Simulation summary

SmFe10Al2 in Immm by r²SCAN → incompressibility 120 GPa